Computed values

the gas-phase ion-pair formation e⁻ + SbCl2(OtBu) → SbCl(OtBu)⁺ + Cl⁻ + e⁻ was studied in B2GP-PLYP-D3(BJ)//ωB97X-D3(BJ) (remark: not checked against measurements), where its thermochemical threshold energy at 0 K equals 7.23 eV.
the gas-phase dissociative electron attachment e⁻ + NbEtCl4 → NbEtCl3⁻ + Cl was studied in CCSD(T)//ωB97X-D3(BJ) (remark: not checked against measurements; some of this molecule's thresholds have a large triples correction), where its thermochemical threshold energy at 0 K equals 1.18 eV.
the gas-phase dissociative ionization e⁻ + IrCp(vtms)(CO) → IrCp(vtms) + CO⁺ + 2 e⁻ (vtms: vinyltrimethylsilane) was studied in PBE0-D3(BJ)//ωB97X-D3(BJ) (remark: not checked against measurements), where its thermochemical threshold energy at 0 K equals 16.35 eV.
Within ωB97M-V//ωB97X-D3(BJ), the gas-phase dissociative electron attachment e⁻ + WCl5(NHtBu) → WCl4(NHtBu)⁻ + Cl (remark: not checked against measurements; far from the other functionals) is found to have a thermochemical threshold energy at 0 K of -1.34 eV.
Within ωB97M-V//ωB97X-D3(BJ), the gas-phase ion-pair formation e⁻ + MnCp(CO)2(N2) → MnCp(CO)(N2)⁻ + CO⁺ + e⁻ (remark: not checked against measurements; the double hybrid and the other functionals disagree; spin-contaminated) is found to have a thermochemical threshold energy at 0 K of 15.07 eV.
the gas-phase dissociative ionization e⁻ + GeMe3(dmp) → GeMe2(dmp)⁺ + CH3 + 2 e⁻ (dmp: 3-dimethylaminopropyl) was studied in B2GP-PLYP-D3(BJ)//ωB97X-D3(BJ) (remark: not checked against measurements), where its thermochemical threshold energy at 0 K equals 7.31 eV.
Within ωB97M-V//ωB97X-D3(BJ), the gas-phase ion-pair formation e⁻ + GaCl2(hfac) → GaCl2⁺ + hfac⁻ + e⁻ (hfac: hexafluoroacetylacetonato) (remark: not checked against measurements) is found to have a thermochemical threshold energy at 0 K of 8.49 eV.
the gas-phase dissociative electron attachment e⁻ + Pt(OH)(Me-amd) → Pt(OH)⁻ + Me-amd (Me-amd: N,N'-dimethylacetamidinato) was studied in r2SCAN-D4//ωB97X-D3(BJ) (remark: not checked against measurements), where its thermochemical threshold energy at 0 K equals 2.07 eV.
Within CCSD(T)//ωB97X-D3(BJ), the gas-phase dissociative electron attachment e⁻ + SbH2(NHtBu) → SbH(NHtBu) + H⁻ (remark: not checked against measurements) is found to have a thermochemical threshold energy at 0 K of 1.95 eV.
the gas-phase dissociative electron attachment e⁻ + PtCl2(CO)2 → PtCl(CO)2⁻ + Cl was studied in CCSD(T)//ωB97X-D3(BJ) (remark: not checked against measurements), where its thermochemical threshold energy at 0 K equals 0.22 eV.
Within r2SCAN-D4//ωB97X-D3(BJ), Cl⁻ formation from gaseous Nb(CF3)Cl4 by electron-induced ion-pair dissociation, leaving a rearranged Nb(CF3)Cl3⁺ fragment (remark: not checked against measurements) is found to have a thermochemical threshold energy at 0 K of 7.62 eV.
the gas-phase dissociative electron attachment e⁻ + ScH(tBu)2 → Sc(tBu)2 + H⁻ was studied in ωB97M-V//ωB97X-D3(BJ) (remark: not checked against measurements), where its thermochemical threshold energy at 0 K equals 2.55 eV.
Within CCSD(T)//ωB97X-D3(BJ), the gas-phase dissociative ionization e⁻ + SbH(NEtMe)2 → SbH(NEtMe) + NEtMe⁺ (rearranged) + 2 e⁻ (remark: not checked against measurements) is found to have a thermochemical threshold energy at 0 K of 7.45 eV.
the gas-phase dissociative electron attachment e⁻ + MnCp(CO)(OH2) → MnCp(OH2)⁻ (as loosely held pieces) + CO was studied in PBE0-D3(BJ)//ωB97X-D3(BJ) (remark: not checked against measurements; a ground state's spin is unsure), where its thermochemical threshold energy at 0 K equals 0.13 eV.
the gas-phase dissociative ionization e⁻ + NbF5(NMe3) → NbF4(NMe3) + F⁺ + 2 e⁻ was studied in PBE0-D3(BJ)//ωB97X-D3(BJ) (remark: not checked against measurements), where its thermochemical threshold energy at 0 K equals 22.64 eV.
Within CCSD(T)//ωB97X-D3(BJ), the gas-phase dissociative ionization e⁻ + SnEt2Cl → SnEt2 + Cl⁺ + 2 e⁻ (remark: not checked against measurements) is found to have a thermochemical threshold energy at 0 K of 15.92 eV.
the gas-phase dissociative electron attachment e⁻ + Zr(SiMe3)(OMe)3 → Zr(OMe)3⁻ + SiMe3 was studied in ωB97M-V//ωB97X-D3(BJ) (remark: not checked against measurements), where its thermochemical threshold energy at 0 K equals 2.32 eV.
the gas-phase dissociative ionization e⁻ + VCl3(SMe) → VCl3 + SMe⁺ (rearranged) + 2 e⁻ was studied in B2GP-PLYP-D3(BJ)//ωB97X-D3(BJ) (remark: not checked against measurements), where its thermochemical threshold energy at 0 K equals 10.62 eV.
Within B2GP-PLYP-D3(BJ)//ωB97X-D3(BJ), the gas-phase dissociative electron attachment e⁻ + SbCl3(NMe3) → SbCl2(NMe3) + Cl⁻ (remark: not checked against measurements) is found to have a thermochemical threshold energy at 0 K of -0.04 eV.
the gas-phase dissociative ionization e⁻ + HiPr-fmd → CH3CHNHCHNCH(CH3)2 + CH3⁺ + 2 e⁻ (parent molecule: N,N'-diisopropylformamidine) was studied in CCSD(T)//ωB97X-D3(BJ), where its thermochemical threshold energy at 0 K equals 13.31 eV.
the gas-phase dissociative ionization e⁻ + Ti(CH2tBu)Cl3 → TiCl3 + CH2tBu⁺ (rearranged) + 2 e⁻ was studied in r2SCAN-D4//ωB97X-D3(BJ) (remark: not checked against measurements), where its thermochemical threshold energy at 0 K equals 8.67 eV.
the gas-phase dissociative electron attachment e⁻ + PtCl2(PMe3) → PtCl(PMe3)⁻ + Cl was studied in PBE0-D3(BJ)//ωB97X-D3(BJ) (remark: not checked against measurements), where its thermochemical threshold energy at 0 K equals 1.25 eV.
the gas-phase dissociative ionization e⁻ + MoCl5(py) → MoCl5 + pyridine⁺ + 2 e⁻ (py: pyridine) was studied in PBE0-D3(BJ)//ωB97X-D3(BJ) (remark: not checked against measurements), where its thermochemical threshold energy at 0 K equals 10.06 eV.
NiPr2⁻ formation from PH2(NiPr2) by gas-phase DEA with loss of neutral PH2 was studied in B2GP-PLYP-D3(BJ)//ωB97X-D3(BJ) (remark: not checked against measurements), where its thermochemical threshold energy at 0 K equals 1.96 eV.